Ra$_{2}$CeNbO$_{6}$ (No. 12) by HSE06 -> sizes of the largest moments within atomic spheres (Ce) 0.93 μB
Mn$_{3}$OF$_{5}$ (No. 1) by r²SCAN+U -> mean Bader basin volume (Mn) 9.4 Å³, mean Bader basin volume (O) 14.3 Å³, mean Bader basin volume (F) 13.6 Å³